First-principles data

| Formula | System | Functional | Remark | ν$_{res}$ for phonon scattering [THz] |
|---|---|---|---|---|
| 4H-CSi | point defect O$_{C}$, 4H polytype, hexagonal (h) C site, charge +2 | HSE06 (partly with r2SCAN force constants) + T-matrix | not checked against measurements; the defect's scattering is probably a little low; a weak resonance can come from the cell's size | 5.7 |